DFT results

| compound | space group | theory | result | observed |
|---|---|---|---|---|
| LiI | P63mc | r2SCAN+rVV10 | ρ 3.46 g cm⁻³; energy relative to competing phases -937 meV atom⁻¹; atomisation energy per atom 2.90 eV per atom | LiI (Fm-3m): density = 4.06 g/cm³ (activated scintillator), cohesive energy = 536.62 kJ/mol, or 2.7808 eV per atom (298.15 K, atomisation enthalpy at 298 K) |
| BaAg2GeS4 | I-42m | r2SCAN | ρ 4.85 g cm⁻³; energy relative to competing phases -33 meV atom⁻¹; atomisation energy per atom 3.87 eV per atom | density = 4.93 g/cm³ (tetragonal, calculated from X-ray cell) |
| Sb3Se2 | R-3m | r2SCAN+rVV10 | ρ 6.27 g cm⁻³; energy relative to competing phases 68 meV atom⁻¹; atomisation energy per atom 2.88 eV per atom; density of states at the Fermi level 0.58 per eV per atom | - |
| Ni4GeB | C2/c | r2SCAN | ρ 8.57 g cm⁻³; energy relative to competing phases 45 meV atom⁻¹; atomisation energy per atom 5.02 eV per atom; density of states at the Fermi level 0.53 per eV per atom | - |
| FeGe3 | P-1 | r2SCAN | ρ 7.17 g cm⁻³; energy relative to competing phases 277 meV atom⁻¹; atomisation energy per atom 3.82 eV per atom; density of states at the Fermi level 0.24 per eV per atom | - |
| SrNi2Cd | Pmma | PBEsol | ρ 6.94 g cm⁻³; energy relative to competing phases 20 meV atom⁻¹; density of states at the Fermi level 0.72 per eV per atom | - |
| Ca7Au(O2)8 | P1 | PBEsol | ρ 4.08 g cm⁻³; energy relative to competing phases 126 meV atom⁻¹; density of states at the Fermi level 0.05 per eV per atom | - |
| FeZr23N12 | Pmm2 | PBEsol | ρ 6.92 g cm⁻³; energy relative to competing phases 81 meV atom⁻¹; density of states at the Fermi level 0.49 per eV per atom | - |